Simulation summary

formula & symmetry & system & method & remark & result & observed \\
\hline
WMoTe$_{4}$ & P$\bar{6}$m2, no. 187 & - & rev-vdW-DF2 & - & mass density 8.516 g/cc; mean nearest-neighbor separation 2.733 Å; length of lattice vector a 3.541 Å; lattice parameter c 14.19 Å; mean Te-site bond distance (CN = 3) 2.733 Å & - \\
Pb3Si5 & Amm2 & - & PBEsol & - & mass density 5.979 g/cc; mean nearest-neighbor separation 2.481 Å & - \\
YHg & Pm$\bar{3}$m, no. 221 & +2% biaxial strain parallel to (001) & r2SCAN & - & mass density 9.282 g/cc; mean nearest-neighbor separation 3.229 Å; distance from yttrium to the closest atom in its first coordination shell 3.229 Å; largest Y–ligand distance in the first coordination shell 3.229 Å; out-of-plane strain normal to (001) -2.228 % & - \\
Nb & Im$\bar{3}$m, no. 229 & +1% biaxial strain parallel to (001) & PBEsol & - & mass density 8.743 g/cc; mean nearest-neighbor separation 2.841 Å; distance from niobium to the closest atom in its first coordination shell 2.841 Å; largest Nb–ligand distance in the first coordination shell 2.841 Å; out-of-plane strain normal to (001) -1.103 % & unstrained Nb (Im-3m): density = 8660 kg/m³ (293 K) \\
ZnSiN$_{2}$ & R3m, no. 160 & - & PBE & - & mass density 4.678 g/cc; mean nearest-neighbor separation 1.790 Å; length of lattice vector a 3.086 Å; lattice parameter c 15.69 Å; mean Si-site bond distance (CN = 4) 1.835 Å & - \\
cubic Cs3AlF6 & Fm-3m & -1% uniaxial strain along [110] & PBEsol & - & mass density 4.579 g/cc; mean nearest-neighbor separation 2.208 Å; distance from cesium to the closest atom in its first coordination shell 2.781 Å; largest Cs–ligand distance in the first coordination shell 3.331 Å; mean transverse strain ε$_{trans}$ 0.458 % & - \\
AlN & P$\bar{6}$m2, no. 187 & - & PBEsol & - & mass density 3.829 g/cc; mean nearest-neighbor separation 2.077 Å; length of lattice vector a 2.824 Å; lattice parameter c 2.574 Å; minimum Al–neighbor distance d$_{min}$ 2.077 Å & AlN (hexagonal, P63mc): density = 3.26 g/cm³ (theoretical) \\
HgGaSSe & P3m1 & - & PBE+D3(BJ) & - & mass density 5.952 g/cc; mean nearest-neighbor separation 2.496 Å; length of lattice vector a 4.101 Å; lattice parameter c 14.61 Å; mean first-shell distance at the Hg site 2.563 Å & - \\
ZrRu$_{3}$Si$_{2}$Ge$_{2}$ & Pm, no. 6 & - & r2SCAN & - & mass density 7.795 g/cc; mean nearest-neighbor separation 2.463 Å; length of lattice vector a 5.636 Å; b-axis lattice constant 3.887 Å; lattice parameter c 5.796 Å; interaxial angle β in the conventional cell 91.30 degrees & - \\
SiPdGe & P31m, no. 157 & - & PBE & - & mass density 6.831 g/cc; mean nearest-neighbor separation 2.499 Å; length of lattice vector a 6.430 Å; lattice parameter c 4.218 Å; mean Si-site bond distance (CN = 11) 2.903 Å & - \\
Ca2ZrMnBi4 & P-4m2 & - & PBEsol & - & mass density 8.121 g/cc; mean nearest-neighbor separation 3.066 Å; length of lattice vector a 4.426 Å; lattice parameter c 11.09 Å; mean Zr-site bond distance (CN = 8) 3.020 Å & - \\
Hg2PF & R3m & at 6 GPa & PBEsol & - & mass density 10.81 g/cc; mean nearest-neighbor separation 2.470 Å; distance from phosphorus to the closest atom in its first coordination shell 2.441 Å; largest P–ligand distance in the first coordination shell 2.504 Å; ΔV/V -25.02 % & - \\
Nb$_{4}$S$_{7}$Se & Cm, no. 8 & - & PBE+D3(BJ) & - & mass density 4.900 g/cc; mean nearest-neighbor separation 2.472 Å; length of lattice vector a 24.62 Å; b-axis lattice constant 3.318 Å; lattice parameter c 5.747 Å; interaxial angle β in the conventional cell 103.0 degrees & - \\
K2WTlF6 & Fm-3m & - & PBEsol & - & mass density 4.863 g/cc; mean nearest-neighbor separation 2.328 Å; length of lattice vector a 9.255 Å; mean K-site bond distance (CN = 12) 3.286 Å & - \\
CaZrC4 & P-1 & P-1 order with 50% unlike pairs & PBEsol & - & mass density 3.921 g/cc; mean nearest-neighbor separation 1.659 Å; length of lattice vector a 3.514 Å; b-axis lattice constant 3.906 Å; lattice parameter c 6.431 Å & - \\
GeBiSbSe$_{4}$ & I$\bar{4}$m2, no. 119 & - & PBE & - & mass density 6.191 g/cc; mean nearest-neighbor separation 2.837 Å; length of lattice vector a 5.799 Å; lattice parameter c 11.47 Å; mean first-shell distance at the Se site 2.889 Å & - \\
Tl$_{5}$Sb$_{4}$Bi & I$\bar{4}$m2, no. 119 & - & PBE & - & mass density 7.134 g/cc; mean nearest-neighbor separation 2.954 Å; length of lattice vector a 4.835 Å; lattice parameter c 34.21 Å; mean Tl-site bond distance (CN = 4) 2.962 Å & - \\
Hf3TiS8 & P2/m & - & PBE+D3(BJ) & - & mass density 5.615 g/cc; mean nearest-neighbor separation 2.487 Å; length of lattice vector a 8.364 Å; b-axis lattice constant 3.548 Å; lattice parameter c 8.390 Å; interaxial angle β in the conventional cell 94.13 degrees & - \\
CuAu-I-type Ga$_{2}$AsSb & - & Pm chemical order, 67% hetero-pairs & PBE & - & mass density 5.201 g/cc; mean nearest-neighbor separation 2.565 Å & - \\
In$_{4}$SbAlN$_{6}$ & P3m1, no. 156 & - & PBEsol & - & mass density 6.345 g/cc; mean nearest-neighbor separation 2.097 Å; length of lattice vector a 3.465 Å; lattice parameter c 17.42 Å; mean Sb-site bond distance (CN = 4) 2.284 Å & - \\
ZrTiN$_{2}$Cl$_{2}$ & Pmm2, no. 25 & - & PBE+D3(BJ) & - & mass density 3.651 g/cc; mean nearest-neighbor separation 2.208 Å; length of lattice vector a 3.394 Å; b-axis lattice constant 4.026 Å; lattice parameter c 7.922 Å & - \\
Hf$_{3}$Zr$_{3}$SiN$_{7}$ & I4mm, no. 107 & - & PBE & - & mass density 9.539 g/cc; mean nearest-neighbor separation 2.181 Å; length of lattice vector a 3.208 Å; lattice parameter c 31.64 Å; mean Si-site bond distance (CN = 6) 2.180 Å & - \\
RhPt$_{2}$Te$_{6}$ & C2/m, no. 12 & - & PBE & - & mass density 9.157 g/cc; mean nearest-neighbor separation 2.684 Å; length of lattice vector a 21.10 Å; b-axis lattice constant 4.056 Å; lattice parameter c 5.334 Å; interaxial angle β in the conventional cell 90.06 degrees & - \\
GaAlInP$_{3}$ & P1, no. 1 & - & PBEsol & - & mass density 3.853 g/cc; mean nearest-neighbor separation 2.385 Å; length of lattice vector a 7.912 Å; b-axis lattice constant 7.912 Å; lattice parameter c 9.671 Å & - \\
HfSnNbS6 & P3m1 & - & PBE+D3(BJ) & - & mass density 5.181 g/cc; mean nearest-neighbor separation 2.526 Å; length of lattice vector a 3.534 Å; lattice parameter c 17.26 Å; mean Sn-site bond distance (CN = 6) 2.547 Å & - \\
double perovskite Bi$_{2}$CrFeO$_{6}$ & - & - & PBEsol & not the ground state & mass density 8.643 g/cc; mean nearest-neighbor separation 2.039 Å; length of lattice vector a 5.525 Å; lattice parameter c 13.56 Å; mean Cr-site bond distance (CN = 6) 1.972 Å & - \\
Ge$_{3}$TiO$_{8}$ & Cmmm, no. 65 & - & PBE & - & mass density 5.235 g/cc; mean nearest-neighbor separation 1.898 Å; lattice parameter c 2.883 Å & - \\
MgS & P6$_{3}$mc, no. 186 & - & PBEsol & - & mass density 2.077 g/cc; mean nearest-neighbor separation 2.445 Å; length of lattice vector a 3.997 Å; lattice parameter c 65.14 Å; mean Mg-site bond distance (CN = 4) 2.446 Å & MgS (NaCl type, Fm-3m): density = 2.66 g/cm³ \\
YVCu$_{2}$Si$_{4}$ & P4mm, no. 99 & - & PBEsol & - & mass density 5.327 g/cc; mean nearest-neighbor separation 2.492 Å; length of lattice vector a 3.588 Å; lattice parameter c 9.185 Å; mean V-site bond distance (CN = 12) 2.657 Å & - \\
AsSbSeTe$_{2}$ & P2$_{1}$/m, no. 11 & - & PBE+D3(BJ) & - & mass density 6.408 g/cc; mean nearest-neighbor separation 2.837 Å; length of lattice vector a 7.040 Å; b-axis lattice constant 4.056 Å; lattice parameter c 9.916 Å; interaxial angle β in the conventional cell 103.7 degrees & - \\
SnZrS$_{2}$Se$_{2}$ & P2/m, no. 10 & - & PBE+D3(BJ) & - & mass density 5.050 g/cc; mean nearest-neighbor separation 2.622 Å; length of lattice vector a 5.917 Å; b-axis lattice constant 3.702 Å; lattice parameter c 6.489 Å; interaxial angle β in the conventional cell 91.82 degrees & - \\
Pd$_{2}$GeSi & Pmc2$_{1}$, no. 26 & - & PBEsol & - & mass density 8.568 g/cc; mean nearest-neighbor separation 2.455 Å; length of lattice vector a 3.494 Å; b-axis lattice constant 6.162 Å; lattice parameter c 5.646 Å; mean Pd-site bond distance (CN = 10) 2.687 Å & - \\